manganese(II) selenide (MnSe) in I-4m2, Vac_Se[0] center, 32-atom cell, Se-rich; DFT-PBEsol; energy of formation: 3.39 eV
Mn2CoAl in F-43m, Ga substituting for Co, 1 in 8; DFT-HSE06 (remark: doubtful: the moment doesn't fit the electron count, so bands are partly filled on this k-mesh); calculated energy separation between the highest filled and lowest empty states: 0.000 eV; total magnetic moment per cell: 68.75 μB; largest single-site spin moment (m_max): 3.929 μB
InGa3Se4 in P2/m, sheet, 2 layers; r²SCAN+D3(BJ); effective mass of electrons: 0.16 m0
MgHg2ZnTe4(11-20) in R3m, 4.5 Å film; DFT-r2SCAN; IP: 5.51 eV
Sr2Cu4AsSb3 in P-4m2, As_Sb[0] center (4-fold site), 30-atom cell; HSEsol; electronic density of states near the Fermi level (within about 0.4 eV): 0.263 states/eV per atom
cadmium(II) oxide (CdO) in P63/m, (0001) face, 7.4 Å film; DFT-PBEsol; E_surf: 0.64 J/m² [observed: CdO (Fm-3m): mean surface energy = 0.5 J/m² (rough surface enthalpy from heat of dissolution of powder, heat of solution calorimetry)]
ditungsten boride (W2B) in I4/mcm, Ge_W center, 1 in 16; vdW-DF-cx; electronic density of states near the Fermi level (within about 0.4 eV): 0.504 states/eV per atom
Hf2ZrNbN4(11-20) in R-3m, 6.3 Å film; DFT-HSE06; calculated bandgap: 0.00 eV